DLPNO-CCSD(T)/CBS//B3LYP-D4 plus ωB97M-V/SMD solvation run on NH3-aided breaking of the Si-Si bond by H2O under aqueous conditions in silicon modeled as the cluster SiH(SiH3)(OH)-SiH3, with 3 extra explicit water molecules and 1 M etchant, via an associative route (remark: this method missed its lab check) finished: G(reactant complex) − G(separated reactants) at 25 °C = 22.7 kJ mol⁻¹, ΔG‡(TS1) vs. separated reactants (Si–O formation + H transfer, 25 °C) = 57.8 kJ mol⁻¹, relative free energy ΔG of the adduct IM1 at 25 °C (separated reactants taken as zero) = 51.8 kJ mol⁻¹, ΔG(TS2, Si–Si cleavage) vs. separated reactants at 25 °C = 64.7 kJ mol⁻¹, Gibbs free energy change at 25 °C from the separated reactants to the second intermediate, with the bond broken and a new group bonded to the central atom = 46.7 kJ mol⁻¹, TS3 free energy referenced to the free reactants (H transfer, 25 °C) = 52.4 kJ mol⁻¹
ωB97M-V/SMD//B3LYP-D4 run on aqueous cleavage of the Si-O bond of Si(OH)3-OB(OH)3⁻ (a cluster model of borosilicate glass) by H3PO4 with H3O⁺, 1 M pre-complexed etchant, +3 explicit H2O, associative route (remark: this method missed its lab check) finished: G(reactant complex) − G(separated reactants) at 25 °C = -38.3 kJ mol⁻¹, free energy of the Si–O bond-forming transition state TS1 relative to the isolated reactants at 25 °C = 15.4 kJ mol⁻¹, relative free energy ΔG of the adduct IM1 at 25 °C (separated reactants taken as zero) = 12.0 kJ mol⁻¹, ΔG of TS2 vs. separated reactants (H transfer, 25 °C) = 18.0 kJ mol⁻¹, relative free energy at 25 °C of the adduct formed as the second intermediate, with the sum of the isolated reactants set to zero = 9.5 kJ mol⁻¹, Gibbs free energy change from the isolated reactants to transition state 3 (silicon–oxygen bond scission) at 25 °C = 10.8 kJ mol⁻¹
ωB97M-V/SMD//B3LYP-D4 run on H3PO4-aided aqueous reaction of water with the SiGe model cluster Si(GeH3)3-GeH3 that breaks the Si–Ge bond, 3 extra explicit H2O, [etchant] = 1 M, direct route, no adduct (remark: this method missed its lab check) finished: G(reactant complex) − G(separated reactants) at 25 °C = 34.8 kJ mol⁻¹, Gibbs energy with respect to the infinitely separated reactants of the intermediate with the bond cleaved and a new group attached to the centre at 25 °C = 130.2 kJ mol⁻¹, free energy of the second transition state (2 hydrogen transfers) with respect to the isolated reactants at 25 °C = 133.6 kJ mol⁻¹, ΔG of the product complex vs. separated reactants (25 °C) = -0.2 kJ mol⁻¹
LC-ωPBE-D3(BJ)/SMD//B3LYP-D4 run on the aqueous cleavage of the Ge-Si bond of Ge(SiH3)(OH)F-SiH3 (a cluster model of SiGe) by F⁻, 3 further explicit waters, etchant at 1 mol/L, associative path (remark: this method missed its lab check) finished: G(reactant complex) − G(separated reactants) at 25 °C = 28.2 kJ mol⁻¹, relative free energy ΔG of the adduct IM1 at 25 °C (separated reactants taken as zero) = 22.0 kJ mol⁻¹, free-energy barrier height of TS2 vs. free reactants (Ge–O made, Ge–Si broken), 25 °C = 148.3 kJ mol⁻¹, Gibbs free energy change at 25 °C from the separated reactants to the second intermediate, with the bond broken and a new group bonded to the central atom = 144.4 kJ mol⁻¹, TS3 free energy referenced to the free reactants (H transfer, 25 °C) = 140.2 kJ mol⁻¹, ΔG of the product complex vs. separated reactants (25 °C) = -11.5 kJ mol⁻¹
LC-ωPBE-D3(BJ)/SMD//B3LYP-D4 run on Ge-Ge bond oxidation of GeH(GeH3)2-GeH3 (germanium cluster model) by H2O2 with HF in aqueous solution, one-step oxidation by 1 molar preassociated etchant with 3 added explicit waters (remark: this method missed its lab check) finished: G(reactant complex) − G(separated reactants) at 25 °C = 16.6 kJ mol⁻¹, ΔGTS relative to separated reactants, 2 Ge-O bond formations, Ge-Ge scission, O-O scission and H transfer, 25 °C = 185.6 kJ mol⁻¹, ΔG of the product complex vs. separated reactants (25 °C) = -328.4 kJ mol⁻¹
LC-ωPBE-D3(BJ)/SMD//B3LYP-D4 run on OH⁻ attack on an In(OH)2(H2O)-AsH2 cluster representing InAs with In–As bond rupture in aqueous medium, no additional explicit H2O molecules, 1 mol/L etchant, hydrolytic route (remark: this method missed its lab check; includes the metal's uptake of water; the metal may hold too few waters; with so few waters the separated reactants lie too high, so the etchant seems too reactive) finished: G(reactant complex) − G(separated reactants) at 25 °C = -73.6 kJ mol⁻¹, relative Gibbs free energy of TS1 (In-O bond making, In-As bond breaking, 25 °C, separated reactants = 0) = 29.8 kJ mol⁻¹, intermediate Gibbs energy measured from the separated reactants, with the bond broken and no new group other than water on the metal, 25 °C = 25.4 kJ mol⁻¹, ΔG of TS2 vs. separated reactants (H transfer, 25 °C) = 24.6 kJ mol⁻¹, ΔG of the product complex vs. separated reactants (25 °C) = -36.3 kJ mol⁻¹
r2SCAN-D4/SMD//B3LYP-D4 run on H3PO4-mediated hydrolytic Ge–Ge scission of GeH2(OH)-GeH3, a cluster model for germanium, in water, 3 extra explicit H2O, [etchant] = 1 M, direct route, no adduct (remark: this method missed its lab check) finished: G(reactant complex) − G(separated reactants) at 25 °C = 8.7 kJ mol⁻¹, G_rel of TS1 (Ge-O formation, Ge-Ge scission, H transfer, T = 25 °C, isolated reactants as zero) = 145.4 kJ mol⁻¹, Gibbs energy with respect to the infinitely separated reactants of the intermediate with the bond cleaved and a new group attached to the centre at 25 °C = 121.3 kJ mol⁻¹, ΔG of TS2 vs. separated reactants (H transfer, 25 °C) = 122.1 kJ mol⁻¹, ΔG of the product complex vs. separated reactants (25 °C) = 13.7 kJ mol⁻¹
LC-ωPBE-D3(BJ)/SMD//B3LYP-D4 run on the aqueous cleavage of the Si-O bond of Si(OSiH3)(CH3)2-OSiH3 (a cluster model of a low-k organosilicate) by F⁻, 3 further explicit waters, etchant at 1 mol/L, associative path (remark: this method missed its lab check) finished: G(reactant complex) − G(separated reactants) at 25 °C = 41.1 kJ mol⁻¹, ΔGIM relative to the sum of the isolated reactants (adduct intermediate, T = 25 °C) = 76.2 kJ mol⁻¹, ΔG of TS2 vs. separated reactants (Si–O cleavage, 25 °C) = 93.9 kJ mol⁻¹, ΔG of the product complex vs. separated reactants (25 °C) = 63.6 kJ mol⁻¹
r2SCAN-D4/SMD//B3LYP-D4 run on wet-etch step in which aqueous F⁻ with NH4⁺ cleaves the Si-Si bond of Si(SiH3)3-SiH3 (cluster model of Si), direct reaction with 1 M pre-associated etchant without forming an adduct, 3 extra explicit solvent waters (remark: this method missed its lab check) finished: G(reactant complex) − G(separated reactants) at 25 °C = 31.8 kJ mol⁻¹, Gibbs energy with respect to the infinitely separated reactants of the intermediate with the bond cleaved and a new group attached to the centre at 25 °C = 128.0 kJ mol⁻¹, ΔG of TS2 vs. separated reactants (H transfer, 25 °C) = 134.8 kJ mol⁻¹, ΔG of the product complex vs. separated reactants (25 °C) = 22.4 kJ mol⁻¹
ωB97M-V/C-PCM//B3LYP-D4 run on the aqueous cleavage of the Si-N bond of SiCl(OH)2-NHSiH3 (a cluster model of nitride with leftover Cl) by two HF, 3 further explicit waters, etchant at 1 mol/L, its parts already together, associative path (remark: this method missed its lab check) finished: G(reactant complex) − G(separated reactants) at 25 °C = 32.3 kJ mol⁻¹, G(TS1) − ΣG(isolated reactants) at 25 °C (Si–F bond formation and 2 H transfers) = 57.4 kJ mol⁻¹, relative free energy ΔG of the adduct IM1 at 25 °C (separated reactants taken as zero) = 17.6 kJ mol⁻¹, ΔG of TS2 vs. separated reactants (H transfer, 25 °C) = 18.5 kJ mol⁻¹, relative free energy at 25 °C of the adduct formed as the second intermediate, with the sum of the isolated reactants set to zero = -20.0 kJ mol⁻¹, Gibbs free energy change from the isolated reactants to transition state 3 (silicon–nitrogen bond scission) at 25 °C = 5.9 kJ mol⁻¹
ωB97M-V/SMD//B3LYP-D4 run on aqueous-phase rupture of the Sn–O linkage in Sn(OH)3-OSn(OH)3, a cluster mimicking SnO2, by HF2⁻ in the presence of NH4⁺, with 3 extra waters treated explicitly, 1 mol L⁻¹ preassembled etchant, metal first coordinates the incoming group (remark: this method missed its lab check; includes the metal's uptake of water; the metal may hold too few waters; forms with a further bridge, which can be much lower, were left out) finished: G(reactant complex) − G(separated reactants) at 25 °C = -87.9 kJ mol⁻¹, ΔG‡(TS1) vs. separated reactants (Sn–F formation + H transfer, 25 °C) = -79.0 kJ mol⁻¹, ΔG of the first intermediate (bond unbroken, new non-aqua ligand on the metal) vs. separated reactants at 25 °C = -126.0 kJ mol⁻¹, ΔG_TS2 relative to the free reactants (Sn-F bond forming, T = 25 °C) = -88.2 kJ mol⁻¹, second-intermediate free energy referenced to the free reactants (bond not yet broken, entering group other than water bonded to the metal, 25 °C) = -149.9 kJ mol⁻¹, Gibbs free energy change from the isolated reactants to transition state 3 (tin–oxygen bond scission) at 25 °C = -100.2 kJ mol⁻¹
LC-ωPBE-D3(BJ)/SMD//B3LYP-D4 run on the aqueous cleavage of the In-O bond of In(OH)2(H2O)-OIn(OH)2(H2O) (a cluster model of In2O3) by HBr, 3 further explicit waters, etchant at 1 mol/L, its parts already together, a path on which the metal first binds the new group (remark: this method missed its lab check; includes the metal's uptake of water; the metal may hold too few waters; forms with a further bridge, which can be much lower, were left out) finished: G(reactant complex) − G(separated reactants) at 25 °C = -98.7 kJ mol⁻¹
LC-ωPBE-D3(BJ)/SMD//B3LYP-D4 run on Si-C bond scission of Si(OH)3-CF3 by water in aqueous solution (cluster model of an as-made or plasma-exposed low-k film), pure water, 3 explicit water molecules added, via the associative pathway (remark: this method missed its lab check) finished: G(reactant complex) − G(separated reactants) at 25 °C = 6.9 kJ mol⁻¹, free energy of the Si–O bond-forming transition state TS1 relative to the isolated reactants at 25 °C = 29.0 kJ mol⁻¹, ΔGIM relative to the sum of the isolated reactants (adduct intermediate, T = 25 °C) = 23.0 kJ mol⁻¹, second transition-state free energy at 25 °C for silicon–carbon bond cleavage with 2 hydrogen transfers, referenced to infinitely separated reactants = 105.1 kJ mol⁻¹, ΔG of the product complex vs. separated reactants (25 °C) = -100.2 kJ mol⁻¹
r2SCAN-D4/SMD//B3LYP-D4 run on Si(OH)2F-CH2SiH3 (SiC or SiCO model cluster), Si-C bond cleavage by two HF in water, 1 M pre-complexed etchant, +3 explicit H2O, associative route (remark: this method missed its lab check) finished: G(reactant complex) − G(separated reactants) at 25 °C = 17.4 kJ mol⁻¹, free energy of the Si–F bond-forming transition state TS1 relative to the isolated reactants at 25 °C = 46.3 kJ mol⁻¹, relative free energy ΔG of the adduct IM1 at 25 °C (separated reactants taken as zero) = 23.4 kJ mol⁻¹, Gibbs free energy of TS2 (Si–F bond formation and 3 H transfers) relative to the separated reactants at 25 °C = 94.2 kJ mol⁻¹, relative free energy at 25 °C of the adduct formed as the second intermediate, with the sum of the isolated reactants set to zero = 22.6 kJ mol⁻¹, free-energy level of the third transition state relative to the separated reactants, Si-C bond scission with H transfer, 25 °C = 123.0 kJ mol⁻¹
r2SCAN-D4/SMD//B3LYP-D4 run on the aqueous cleavage of the Ge-Ge bond of GeH3-GeH3 (a cluster model of germanium) by HF with H3O⁺, 3 further explicit waters, etchant at 1 mol/L, its parts already together, direct path with no adduct (remark: this method missed its lab check) finished: G(reactant complex) − G(separated reactants) at 25 °C = 31.2 kJ mol⁻¹, ΔG of the product complex vs. separated reactants (25 °C) = 27.6 kJ mol⁻¹
ωB97M-V/SMD//B3LYP-D4 run on HF attack with Si–N bond breaking at the SiF2-NH site of a SiF2NH(SiH2NH)3 ring cluster representing silicon nitride in aqueous medium, with 3 extra explicit water molecules and 1 M etchant, via an associative route (remark: this method missed its lab check) finished: G(reactant complex) − G(separated reactants) at 25 °C = 29.4 kJ mol⁻¹, ΔG‡(TS1) vs. separated reactants (Si–F formation + H transfer, 25 °C) = 36.6 kJ mol⁻¹, relative free energy ΔG of the adduct IM1 at 25 °C (separated reactants taken as zero) = -4.0 kJ mol⁻¹, ΔG of TS2 vs. separated reactants (H transfer, 25 °C) = 13.0 kJ mol⁻¹, relative free energy at 25 °C of the adduct formed as the second intermediate, with the sum of the isolated reactants set to zero = -13.8 kJ mol⁻¹, Gibbs free energy of TS3 (Si-O bond formation) relative to the separated reactants at 25 °C = 11.1 kJ mol⁻¹